DFT results

## Y₂LaCaTe₄ (No. 10), -0.8% strain applied along the [001] axis
hybrid DFT (HSE06) results
density of states within about 0.2 eV of the Fermi level: 0.447 states/eV per atom

## Al₂CuNi₃ (No. 156), ε_biax = -2.4% in the (112̄0) plane
DFT-LDA results
density of states within about 0.2 eV of the Fermi level: 0.616 states/eV per atom
energy relative to the unstrained cell: 13.03 meV/atom
mean in-plane stress, positive in tension: -7.702 GPa

## Pb₆AgBa (No. 123)
MS2 results
density of states within about 0.2 eV of the Fermi level: 0.383 states/eV per atom

## CrVZrN3 (P3m1), -0.75% biaxial strain in the (0001) plane
OFR2 results
remark: doubtful
density of states within about 0.2 eV of the Fermi level: 0.560 states/eV per atom
spin polarisation near the Fermi level: -31.66 %
largest spin moment on one atom: 2.423 μB

## Ga₄AuAgPt₂ (No. 6), ε_biax = +2% in the (010) plane
r2SCAN+SOC results
density of states within about 0.2 eV of the Fermi level: 0.224 states/eV per atom
mean in-plane stress, positive in tension: 2.468 GPa

## Ru7Al3 (C2/m), at 4 GPa
DFT (r2SCAN) results
density of states within about 0.2 eV of the Fermi level: 0.700 states/eV per atom

## ordered W₃Se₀.₅S₁.₅ (No. 38)
SCAN results
density of states within about 0.2 eV of the Fermi level: 0.655 states/eV per atom

## Ag₄CdAs₂ (No. 166)
MS-PBEl results
density of states within about 0.2 eV of the Fermi level: 0.210 states/eV per atom

## GaCr₂C MAX phase, +2% strain applied along the [0001] axis
LAK results
density of states within about 0.2 eV of the Fermi level: 0.617 states/eV per atom

## ZnCu₃Ni₄ (No. 139), ε_biax = -0.8% in the (100) plane
MGGAC results
remark: doubtful: the average over energy may be far from the value at the Fermi level itself, and can even change the other way
density of states within about 0.2 eV of the Fermi level: 1.061 states/eV per atom

## W2Ru7Pt (P3m1)
DFT-LDA results
density of states within about 0.2 eV of the Fermi level: 0.861 states/eV per atom

## MoCo4Al5 (P4/mmm), -2.4% biaxial strain in the (001) plane
WC results
density of states within about 0.2 eV of the Fermi level: 0.504 states/eV per atom